Computed values

formula; symmetry; system; functional; remark; result
zinc-blende InP; F-43m; Ti migration by the interstitial mechanism, path: the lowest for long-range travel, charge +4; r2SCAN; this method missed its lab check; "migration volume (positive if pressure raises the barrier) 3.7 Å³; slope of the migration barrier with tensile biaxial strain in the (001) plane -14 meV/%; slope of the migration barrier with tensile strain under uniaxial stress along [110] (minimum over orientations) -15 meV/%; slope of the migration barrier with tensile strain under uniaxial stress along [110] (maximum over orientations) 1 meV/%"
hafnon (hafnium(IV) silicate); -; Ta hopping between interstitial positions, path: the lowest for long-range travel along one line, charge +2; HSE06; "a rival form or path lies close; not checked against measurements"; migration volume (positive if pressure raises the barrier) 1.6 Å³
α-quartz germanium(IV) oxide; -; S hopping between interstitial positions, path: the lowest for long-range travel along one line, charge 0; HSE06; "a rival form or path lies close; not checked against measurements"; "migration volume (positive if pressure raises the barrier) -12.5 Å³; slope of the migration barrier with tensile biaxial strain in the (001) plane 79 meV/%; slope of the migration barrier with tensile strain under uniaxial stress along [100] (minimum over orientations) 28 meV/%; slope of the migration barrier with tensile strain under uniaxial stress along [100] (maximum over orientations) 30 meV/%"
theta-tantalum(III) nitride; -; vacancy-assisted diffusion of substitutional Re on Ta sites, path: the lowest for long-range travel within one plane; RPBE; "a rival form or path lies close; not checked against measurements"; "migration volume (positive if pressure raises the barrier) 6.3 Å³; slope of the migration barrier with tensile biaxial strain in the (001) plane -241 meV/%; slope of the migration barrier with tensile strain under uniaxial stress along [100] (minimum over orientations) -145 meV/%; slope of the migration barrier with tensile strain under uniaxial stress along [100] (maximum over orientations) -9 meV/%"
wurtzite beryllium monoxide; -; vacancy-assisted diffusion of substitutional Mg on Be sites, path: the lowest for long-range travel within one plane, charge -2; r2SCAN; "a rival form or path lies close; not checked against measurements"; "migration volume (positive if pressure raises the barrier) 0.2 Å³; slope of the migration barrier with tensile biaxial strain in the (001) plane 31 meV/%; slope of the migration barrier with tensile strain under uniaxial stress along [100] (minimum over orientations) -20 meV/%; slope of the migration barrier with tensile strain under uniaxial stress along [100] (maximum over orientations) 75 meV/%"
GaP (gallium monophosphide); -; Ag hopping between interstitial positions, path: the lowest for long-range travel, charge +1; r2SCAN; "a rival form or path lies close; not checked against measurements"; "migration volume (positive if pressure raises the barrier) 3.2 Å³; slope of the migration barrier with tensile biaxial strain in the (001) plane -20 meV/%; slope of the migration barrier with tensile strain under uniaxial stress along [110] (minimum over orientations) -27 meV/%; slope of the migration barrier with tensile strain under uniaxial stress along [110] (maximum over orientations) 8 meV/%"
rocksalt zirconium(III) nitride; -; vacancy-assisted diffusion of substitutional Ge on Zr sites, path: the lowest for long-range travel; r2SCAN; "a rival form or path lies close; not checked against measurements"; "migration volume (positive if pressure raises the barrier) 7.0 Å³; slope of the migration barrier with tensile biaxial strain in the (001) plane (minimum over orientations) -215 meV/%; slope of the migration barrier with tensile biaxial strain in the (001) plane (maximum over orientations) -163 meV/%; slope of the migration barrier with tensile strain under uniaxial stress along [100] (minimum over orientations) -89 meV/%; slope of the migration barrier with tensile strain under uniaxial stress along [100] (maximum over orientations) -46 meV/%"
cubic Sc2O3; Ia-3; S migration by the interstitial mechanism, path: the lowest for long-range travel, charge +2; r2SCAN; "a rival form or path lies close; not checked against measurements"; "migration volume (positive if pressure raises the barrier) -1.3 Å³; slope of the migration barrier with tensile biaxial strain in the (001) plane (minimum over orientations) -142 meV/%; slope of the migration barrier with tensile biaxial strain in the (001) plane (maximum over orientations) 274 meV/%; slope of the migration barrier with tensile strain under uniaxial stress along [110] (minimum over orientations) -75 meV/%; slope of the migration barrier with tensile strain under uniaxial stress along [110] (maximum over orientations) 109 meV/%"
Nb; Im-3m; In migration by the vacancy mechanism, path: the lowest for long-range travel, on Nb's site, paired with a vacancy of Nb; RPBE; "a rival form or path lies close; the same calculation in PBEsol missed its lab check"; "migration volume (positive if pressure raises the barrier) 0.1 Å³; slope of the migration barrier with tensile biaxial strain in the (110) plane (minimum over orientations) -74 meV/%; slope of the migration barrier with tensile biaxial strain in the (110) plane (maximum over orientations) 46 meV/%; slope of the migration barrier with tensile strain under uniaxial stress along [100] (minimum over orientations) -13 meV/%; slope of the migration barrier with tensile strain under uniaxial stress along [100] (maximum over orientations) 6 meV/%"
zinc-blende CdTe; F-43m; Cu migration by the interstitial mechanism, path: the lowest for long-range travel, charge +1; HSE06; "a rival form or path lies close; not checked against measurements"; "migration volume (positive if pressure raises the barrier) -4.2 Å³; slope of the migration barrier with tensile biaxial strain in the (001) plane (minimum over orientations) 5 meV/%; slope of the migration barrier with tensile biaxial strain in the (001) plane (maximum over orientations) 9 meV/%; slope of the migration barrier with tensile strain under uniaxial stress along [110] (minimum over orientations) -8 meV/%; slope of the migration barrier with tensile strain under uniaxial stress along [110] (maximum over orientations) 13 meV/%"
rhombohedral lanthanum aluminium oxide; -; vacancy-assisted diffusion of substitutional F on O sites, path: the lowest for long-range travel, charge +1; PBEsol; "rough, as the host's stress is far from linear; a rival form or path lies close; the pair may not be bound; an unconfirmed saddle; not checked against measurements"; "migration volume (positive if pressure raises the barrier) 6.4 Å³; slope of the migration barrier with tensile biaxial strain in the (001) plane -31 meV/%; slope of the migration barrier with tensile strain under uniaxial stress along [100] (minimum over orientations) -71 meV/%; slope of the migration barrier with tensile strain under uniaxial stress along [100] (maximum over orientations) 60 meV/%"
cubic Y2O3; Ia-3; F migration by the vacancy mechanism, path: the lowest for long-range travel, on O's site, paired with a vacancy of O, charge +3; HSE06; "the pair may not be bound; a rival form or path lies close; not checked against measurements"; "migration volume (positive if pressure raises the barrier) 3.3 Å³; slope of the migration barrier with tensile biaxial strain in the (001) plane (minimum over orientations) -122 meV/%; slope of the migration barrier with tensile biaxial strain in the (001) plane (maximum over orientations) 41 meV/%; slope of the migration barrier with tensile strain under uniaxial stress along [110] (minimum over orientations) -56 meV/%; slope of the migration barrier with tensile strain under uniaxial stress along [110] (maximum over orientations) 18 meV/%"
alpha-Al2O3; R-3c; Mn migration by the interstitial mechanism, path: the lowest for long-range travel within one plane, charge +1; PBEsol; "a change of spin could lower the barrier; a rival form or path lies close; not checked against measurements"; migration volume (positive if pressure raises the barrier) 9.0 Å³
bcc elemental tantalum; -; vacancy-assisted diffusion of substitutional Ge on Ta sites, path: the lowest for long-range travel; r2SCAN; the same calculation in PBEsol missed its lab check; "migration volume (positive if pressure raises the barrier) 0.4 Å³; slope of the migration barrier with tensile biaxial strain in the (110) plane (minimum over orientations) -44 meV/%; slope of the migration barrier with tensile biaxial strain in the (110) plane (maximum over orientations) 46 meV/%; slope of the migration barrier with tensile strain under uniaxial stress along [100] (minimum over orientations) -5 meV/%; slope of the migration barrier with tensile strain under uniaxial stress along [100] (maximum over orientations) 6 meV/%"